First-principles data

A Ga atom (bonded to 4 O at 1.79 to 1.89 Å) in amorphous phase of InGaZnO₄ (270 K/ps quench) (undefected host, quenched structure no. 7) was studied in r2SCAN with semicore states (remark: such values missed their lab check; a learned potential made the glass), where its ⁷¹Ga quadrupole coupling C_Q (eQV_zz/h) equals -22.2 MHz.